[r²SCAN] Ru₄Nb₅B in I4/mmm, no spin: average volume per atom = 15 Å³ per atom
[r2SCAN+rVV10] NbVO4F2 in P-1, no spin: average volume per atom = 12 Å³ per atom
[r²SCAN] HfMg₃O₅ in Cmcm: average volume per atom = 10 Å³ per atom
[r²SCAN] AuPd in I4₁/amd: average volume per atom = 16 Å³ per atom
[r2SCANh] Y₃PrH₆ in R3̄m: average volume per atom = 15 Å³ per atom
[r2SCAN+rVV10] HgCaPoTe in Pmmm: average volume per atom = 31 Å³ per atom
[r²SCAN] GaBa₂K₂Ge₂ in P3̄m1: average volume per atom = 42 Å³ per atom
[r²SCAN] TiHfAg₂O₅ in P1: average volume per atom = 14 Å³ per atom